At the transition-state theory on r2SCAN+rVV10 level, one H2 molecule in amorphous Zr2Al2O7 (at one cell's bottleneck, in a ring of 2 Al, 3 Zr and 5 O atoms, centred 1.23 Å from the nearest atom of the undisturbed glass, closest contact H to O 1.71 Å) (remark: not checked against measurements; a learned potential made the glass; bonds of the glass change; for the intact gas, which may also react with the glass; one of the path's saddles is unconfirmed, so the barrier may be too low; a lower path may be missing; uncertain by an order of magnitude or more; a real film may be far more permeable) shows a log10 of that cell's dilute-gas permeability in mol/(m s Pa) at 25 °C of -53.9, a log10 of that cell's dilute-gas permeability in mol/(m s Pa) at 200 °C of -39.0 and a log10 of that cell's dilute-gas permeability in mol/(m s Pa) at 400 °C of -31.5.
At the transition-state theory on r2SCAN+rVV10 level, one Kr atom in OSG (SiCOH) with one methyl group per Si atom (modeled as Si22C22O33H66) (closest guest–host pair Kr···H at 2.71 Å, in one cell's bottleneck centred 1.63 Å from the nearest atom of the glass without the guest) (remark: not checked against measurements; the glass is a bond-switching model; uncertain by an order of magnitude or more; a real film may be far more permeable) shows a log10 of that cell's dilute-gas permeability in mol/(m s Pa) at 25 °C of -17.3, a log10 of that cell's dilute-gas permeability in mol/(m s Pa) at 200 °C of -16.0 and a log10 of that cell's dilute-gas permeability in mol/(m s Pa) at 400 °C of -15.3.